Within SCAN, ordered In₀.₇₅Al₀.₂₅As₀.₅Sb₀.₅ (#42) (remark: doubtful: it includes the strain energy of another functional's geometry) is found to have an E_form of -0.26 eV atom⁻¹.
Within DFT (r2SCAN), NbSiTi (#139) (at the lattice parameters of ZrTiSi) (remark: without LO-TO splitting) is found to have a highest phonon wavenumber at q = 0 (without LO–TO splitting) of 345 cm^-1.
Within DFT (r2SCAN), K2SrOsO6 (Fm-3m) (remark: doubtful: two programs disagree under PBEsol) is found to have a theoretical energy gap of 1.27 eV.
ordered In₀.₅Al₁.₅NAs (#156) (+1% (112̄0) biaxial strain) was studied in DFT (PBEsol), where its atomic volume equals 17.6 Å³/atom.
CdPb₃Se₄Sn₂Te₂ (#5) was studied in PET-OMat-S (machine-learned potential), where its frequency of the highest optical mode at Γ in the computed cell equals 132.7 cm^-1.
Hf2ZrTa3Mn6 (Cmmm) was studied in PBEsol+SOC, where its DOS within ~0.4 eV of EF equals 0.893 states/eV per atom, its maximum local spin moment equals 0.323 μB and its maximum absolute site-resolved orbital moment m_orb equals 0.010 μB.
ordered ZnSe₀.₆Te₀.₄ (#44) was studied in Stillinger-Weber (force field) (remark: without LO-TO splitting), where its highest phonon wavenumber at q = 0 (without LO–TO splitting) equals 321 cm^-1.
Within SevenNet-l3i5+D3(BJ) (machine-learned potential), Ag₂MgSe₄Sn (#121) (-0.5% (100) biaxial strain) is found to have an energy difference ΔE with respect to the unstrained lattice of 0.125 meV atom⁻¹ and a mean in-plane stress σ∥ (positive = tensile) of -0.148 GPa.
BaCdPdSc (#160) was studied in hybrid DFT (HSE06), where its DOS within ~0.2 eV of EF equals 0.828 states/eV per atom, its Fermi-surface average of vF equals 3.474 10⁵ m/s, its Voigt–Reuss–Hill shear modulus equals 12.81 GPa, its Young's modulus (Voigt–Reuss–Hill average) equals 34.21 GPa, its C11 equals 69.83 GPa and its C12 equals 41.39 GPa.
Ba2SrAs2 (P-3m1) was studied in DFT (LDA), where its orientationally averaged effective hole mass (harmonic average) equals 0.265 m_0.
Ti3Zn2Ga (P4/mmm) (+1.5% biaxial strain in the (001) plane) was studied in AM05, where its atomic volume equals 15.1 Å³/atom.
Within r²SCAN+D3(BJ), Sc2Sb2S3Te3 (R-3m) is found to have a density ρ of 5.054 g/cm³, a ⟨dNN⟩ of 2.775 Å, a cell length a of 3.964 Å, a unit-cell edge length c of 58.83 Å and an average Sc-site bond length (6 nearest neighbors) of 2.672 Å.
Pt₃Se₁₀SnZr (#156) (under 1.5 GPa pressure) was studied in LDA+SOC, where its DOS within ~0.4 eV of EF equals 0.217 states/eV per atom.
AsCdP (#5) was studied in hybrid DFT (HSE06), where its me* equals 0.27 m_0.
Within SevenNet-0 (machine-learned potential), F₃O₄SbSn₃ (#146) is found to have a lowest q = 0 optical phonon frequency ν_opt (minus sign if imaginary) of 50.12 cm^-1.
ordered Hf₀.₂₅Zr₀.₂₅Ti₀.₅NiGe (#6) ([010], [001] shear strain component = +2.25%) was studied in DFT (PBEsol) (remark: without LO-TO splitting), where its highest phonon wavenumber at q = 0 (without LO–TO splitting) equals 294 cm^-1.